Calculated properties

## Si0.5Ge0.5(100)(2×1) surface with one chlorine atom bonded to each end of every dimer, Mo atom (in Cl2MoO2; bonded to 2 O and 2 Cl, and to Cl of the surface) of reacted MoO2Cl2 (turned into Cl3MoO2 (with Cl from the slab, on Si)), adsorbed at an areal density of 0.82/nm²
r²SCAN on r²SCAN+rVV10 geometries results
remark: one random arrangement of the alloy; other products may be lower
Bader charge of Mo (ground state): 2.44 e

## 0.5 ML O(3-fold hollow)/Mo(110)-(2×1), surface Mo atom (bonded to 2 O and 10 Mo, and to N of the adsorbate; 1.0 Å below the adsorbate-free surface's top heavy atom) beside reacted Hf(NEtMe)4 (split into C9H24HfN3 (on Mo and O) and C3H8N (on Mo)), adsorbed at an areal density of 0.55/nm²
r²SCAN on r²SCAN+rVV10 geometries results
remark: other products may be lower
Bader charge of Mo (ground state): 0.83 e
Bader charge of Mo (with the core hole, counting its charge): 0.36 e

## (010)-oriented β-Ga2O3 with a hydroxylated surface (terminal OH: 5.8 × 10¹⁴ cm⁻², bridging OH: 5.8 × 10¹⁴ cm⁻²), Mo atom (in F6Mo; bonded to 6 F, and to O of the surface) of reacted MoF6 (split into F5MoO (with O from the slab, on Ga) and F (on Ga)), adsorbed at an areal density of 0.73/nm²
r²SCAN on r²SCAN+rVV10 geometries results
remark: other products may be lower
Bader charge of Mo (ground state): 3.04 e

## an extra Mo atom in amorphous Sc2O3, charge +1, mean over cells' lowest sites
r2SCAN results
remark: a learned potential made the glass; charge or spin leaves the guest in some cells
Bader charge of Mo: 1.27 e
net spin moment: 3 μB

## (2×1)-reconstructed Si(100) surface with one Si–OH and one Si–H per dimer, all Si–OH on the same side of the row, Mo atom (in C12H31MoN4; bonded to 4 N, and to O of the surface) of reacted Mo(NtBu)2(NMe2)2 (turned into C12H31MoN4 (with H from the slab, on O)), adsorbed at an areal density of 0.42/nm²
r²SCAN on r²SCAN+rVV10 geometries results
remark: the surface is metastable, as it has a lower form; other products may be lower
Bader charge of Mo (ground state): 2.33 e